Computed values

Task: estimate the r²SCAN result for ScIn₂N₃ [Immm, orthorhombic].
Answer: directionally averaged hole effective mass (harmonic mean) 0.456 m_0

Task: estimate the PBEsol result for Ba₂PbNb₂O₈ [R3̄m, rhombohedral].
Answer: directionally averaged hole effective mass (harmonic mean) 0.955 m_0